Computed values

Formula & Space group & System & Theory & Remark & Result \\
\hline
fluorite-type purple gold & - & magnesium replacing aluminum, on 1 of 32 sublattice sites & hybrid DFT (HSE06) & doubtful & density of states within about 0.4 eV of the Fermi level 0.307 states/eV per atom \\
Ta$_2$Hf$_2$Se$_7$Te & Pm & - & HSE06+D3(BJ) & - & density of states within about 0.4 eV of the Fermi level 0.301 states/eV per atom \\
Al$_5$Ti$_2$Zr & I4/mmm & germanium replacing aluminum (next to 8 Al and 4 Zr), on 1 of 25 sublattice sites & BEEF-vdW & - & density of states within about 0.4 eV of the Fermi level 0.532 states/eV per atom \\
Al$_3$PtFe$_2$ & P4/mmm & - & DFT-PBEsol & - & density of states within about 0.4 eV of the Fermi level 0.772 states/eV per atom; spin polarisation near the Fermi level -18.57 %; largest spin moment on one atom 0.209 μB \\
YScSi3Ge3 & C2/m & - & WC & - & density of states within about 0.4 eV of the Fermi level 0.360 states/eV per atom \\
AlZn$_2$Te$_4$ & P$\bar{4}$2m & lead replacing aluminum, on 1 of 4 sublattice sites & hybrid DFT (HSE06) & - & density of states within about 0.4 eV of the Fermi level 0.491 states/eV per atom \\
W3Cr2N5 & P-6m2 & - & hybrid DFT (HSE06) & - & density of states within about 0.4 eV of the Fermi level 0.557 states/eV per atom \\
zinc germanium diarsenide & P$\bar{4}$m2 & aluminum replacing germanium, on 1 of 8 sublattice sites & DFT-PBEsol & - & density of states within about 0.4 eV of the Fermi level 0.217 states/eV per atom \\
Pd$_2$W & Immm & neutral vacant tungsten site, 27-atom supercell & DFT (r2SCAN) & - & density of states within about 0.4 eV of the Fermi level 0.591 states/eV per atom \\
In$_2$PtRhBa & P4/nmm & - & MS1 & - & density of states within about 0.4 eV of the Fermi level 0.463 states/eV per atom \\
NiCu2In & P4/mmm & Cd substituting for In, 1 in 8 & hybrid DFT (HSE06) & - & density of states within about 0.4 eV of the Fermi level 0.344 states/eV per atom \\
ordered Sn$_{0.125}$Ge$_{0.125}$Si$_{0.75}$ & P3m1 & neutral germanium-on-silicon antisite (site 4 of 6), 32-atom supercell & DFT-PBEsol & - & density of states within about 0.4 eV of the Fermi level 0.106 states/eV per atom \\
Cu2Ag2Al3 & P1 & - & DFT-PBEsol & - & density of states within about 0.4 eV of the Fermi level 0.292 states/eV per atom; highest zone-centre vibration of the computed cell 320.1 cm⁻¹; energy of mixing from Ag4Al3 and Cu4Al3 in the R3 structure 25.70 meV/atom \\
Ga$_2$Pb$_7$ & P$\bar{3}$1m & - & DFT-PBEsol & - & density of states within about 0.4 eV of the Fermi level 0.472 states/eV per atom \\
ordered Ba$_{0.75}$Sr$_{0.25}$Mg & P4/mmm & neutral barium-on-magnesium antisite (14-fold site), 32-atom supercell & LAK & - & density of states within about 0.4 eV of the Fermi level 0.932 states/eV per atom \\
Mo$_3$V$_4$ & R$\bar{3}$m & - & DFT-PBEsol & - & density of states within about 0.4 eV of the Fermi level 0.932 states/eV per atom \\
InB$_4$Sb$_5$ & Cm & - & DFT-PBEsol & - & density of states within about 0.4 eV of the Fermi level 0.147 states/eV per atom \\
BiGaIn$_6$ & P4/mmm & - & DFT-PBEsol & - & density of states within about 0.4 eV of the Fermi level 0.464 states/eV per atom \\
Rh$_2$MgSi & P4/mmm & neutral vacant magnesium site, 32-atom supercell & OFR2 & - & density of states within about 0.4 eV of the Fermi level 0.319 states/eV per atom \\
Al$_8$Mo$_3$ & C2/m & - & mBEEF & - & density of states within about 0.4 eV of the Fermi level 0.159 states/eV per atom \\
Bi$_2$AgPd$_9$ & P4/mmm & neutral interstitial oxygen atom, 24-atom supercell & hybrid DFT (HSE06) & - & density of states within about 0.4 eV of the Fermi level 0.418 states/eV per atom \\
AlB2-type zirconium boride & - & - & OFR2 & - & density of states within about 0.4 eV of the Fermi level 0.104 states/eV per atom \\
CuAuPt$_4$Co$_2$ & P4mm & - & SCAN+rVV10 & - & density of states within about 0.4 eV of the Fermi level 0.767 states/eV per atom; spin polarisation near the Fermi level -39.50 %; largest spin moment on one atom 2.211 μB \\
Al$_7$Au$_3$Ca & R$\bar{3}$c & neutral vacant calcium site, 44-atom supercell & DFT (r2SCAN) & - & density of states within about 0.4 eV of the Fermi level 0.336 states/eV per atom \\